Simulation summary

| compound | space group | method | result |
|---|---|---|---|
| Ba2Sb2O2Se3 | C2/m | r2SCAN+rVV10 | shear modulus 23.8 GPa; Young's modulus E 59.8 GPa; ν 0.26; ρ_calc 5.66 g/cm^3; bulk modulus 38.7 GPa; universal elastic anisotropy (A_U) 0.62 |
| cesium hafnium iodide | Fm-3m | r2SCAN+rVV10 | m*_DOS (electrons) 5.0 m_e; effective density of states for electrons at T = 300 K 2.8e+20 per cm³; spacing of the two lowest CBs 0.00 eV; hole mass 1.1 m_e; valence-band density-of-states effective mass 4.4 m_e; hole effective density of states (Nv) at 300 K 2.3e+20 per cm³ |
| BaUPO2 | Cmcm | r2SCAN meta-GGA | energy above the hull (EAH) 0.0 meV/atom; cohesive energy E_c 6.04 eV per atom; ρ_calc 6.99 g/cm^3; formation energy with SOC -2.749 eV per atom |
| Mg2Pd3Ga2 | C2/m | r2SCAN meta-GGA | ρλ along the worst axis 16.7 ×10⁻¹⁶ Ω m² |